TaCoSi (Cmcm)
functional: BLYP
D(E) averaged from about 0.2 eV below to about 0.2 eV above E$_{F}$: 0.610 states/eV per atom

Zn8Te7S (P3m1)
functional: DFT-PBEsol
longitudinal wave speed c$_{L}$ in a polycrystal: 3.886 km/s
v$_{t}$ (polycrystal): 2.085 km/s
θ$_{D}$ from elastic constants: 231.9 K

Pt$_{5}$Pd$_{3}$ (No. 166)
functional: MS0
heat of formation: -0.04 eV atom⁻¹

RuNi2Ge3 (P4/mmm)
functional: DFT-PBEsol
volume per atom: 12.9 A^3/atom

CdHgS$_{2}$ (No. 156), (2+2) SL
functional: mBJ
calculated VBM–CBM gap: 1.36 eV

Sc$_{2}$ZnGa (No. 123)
functional: DFT-HSE06
remark: doubtful: it includes the strain energy of another functional's geometry
heat of formation: -0.55 eV atom⁻¹

RaAlO$_{6}$I (No. 149)
functional: DFT (LDA)
lowest optical phonon frequency at Γ (imaginary shown as negative): 84.19 cm^-1
average high-frequency dielectric constant: 3.404
direction-averaged n(0): 1.845
signed birefringence (n$_{ε}$ − n$_{ω}$): -0.062

Ag2GeSTe2 (P3m1)
functional: DFT-PBEsol
remark: without LO-TO splitting
ω$_{max}$(Γ): 200 cm^-1

ScSbSe (No. 129), uniaxial strain ε = +1.5% along [001]
functional: DFT-PBEsol
remark: without LO-TO splitting
ω$_{max}$(Γ): 259 cm^-1

GaAl$_{4}$P$_{2}$As$_{3}$ (No. 119), uniaxial strain ε = -0.75% along [110]
functional: DFT-r2SCAN
strain-induced change in total energy: 0.333 meV/atom
uniaxial stress σ (positive in tension): -0.646 GPa

LiTaRuGe (No. 216)
functional: DFT (LDA)
volume per atom: 13.5 A^3/atom

Mg$_{2}$OS (No. 59), (001) plane strained biaxially by +0.8%
functional: DFT-r2SCAN
calculated VBM–CBM gap: 3.94 eV